At the rev-vdW-DF2 on r2SCAN+rVV10 geometries level, one Re atom on suspended single-layer 1H-MoS₂ with two adjacent S2 double vacancies, each an empty column (remark: the same calculation in r2SCAN+rVV10 missed its lab check) shows a relative energy of the deepest site (zero: adatom on pristine sheet) of -4.14 eV and an energy at the through-sheet saddle point with respect to an adatom on the defect-free sheet of -2.29 eV.
At the HSE06+rVV10 on r2SCAN+rVV10 geometries level, one Re atom on a free-standing graphene membrane with an O-substituted one-ring nanopore (6 C atoms missing, 6 rim atoms replaced by O) (remark: the same calculation in r2SCAN+rVV10 missed its lab check; a lower state that displaces an atom of the sheet isn't counted) shows a relative energy of the deepest site (zero: adatom on pristine sheet) of -1.81 eV.